Calculated properties

Formula  Space group  System  Functional  Remark  E_vac − EF [eV]
NbZr3C2N2  R-3m  (11-20) surface plane, 6.4 Å thick film  PBEsol  -  3.38
Co3FeSc2  -  (10-10)-oriented film, approximately 8 Å thick, indexed in the ordered unit cell, with Nb on the outermost Sc sites  AM05  -  4.02
Sn3Y5  I4/mcm  (101) surface plane, 10.8 Å thick film  optPBE-vdW  -  3.53
Au4PdSc  C2/m  (010) surface plane, 4.3 Å thick film  HSE12s  -  4.96
Pd8Cr  I4/mmm  (100) surface plane, 8.2 Å thick film  HSE06  not the ground state; doubtful  4.52
SnPtSc2  P4/mmm  (110) surface plane, 6.9 Å thick film  optPBE-vdW  -  3.91
WRu2Ga  P4/mmm  (110) surface, 8.4 Å film  r2SCAN+SOC  -  4.86
Sn2Se3Te  Pmn2_1  free-standing 2D crystal, 2 layers thick  rVV10  doubtful  5.33
GaZnMn2  Fm-3m  (110) surface plane, 8.3 Å thick film  PBEsol  doubtful: this method may have relaxed the cell to another structure than the given one  4.79
GaMg3  P-6m2  (11-20) surface plane, 6.4 Å thick film  r2SCAN  -  3.55
Ga2ZnMgSr  I-4m2  (100) surface plane, 4.4 Å thick film  HSE06  doubtful  2.94
TiVC  R3m  (11-20) surface, 4.5 Å film  r2SCAN  -  3.26